Calculations on K2TeS2 (Cmc2_1) with an optimally tuned hybrid (PBE-based) yield a tuned SR EXX fraction of 30.3 % and a spread Ω of the Wannier function used in the optimal tuning of 5.28 Å². Calculations on ScSBr (Pmmn) with an optimally tuned hybrid (PBE-based) yield a tuned SR EXX fraction of 29.4 % and a spread Ω of the Wannier function used in the optimal tuning of 2.16 Å². Calculations on Ac2O2Te (I4/mmm) with an optimally tuned hybrid (PBE-based) yield a tuned SR EXX fraction of 35.4 % and a spread Ω of the Wannier function used in the optimal tuning of 3.32 Å². Calculations on AlCaGeH (P3m1) with an optimally tuned hybrid (PBE-based) yield a tuned SR EXX fraction of 17.6 % and a spread Ω of the Wannier function used in the optimal tuning of 4.69 Å².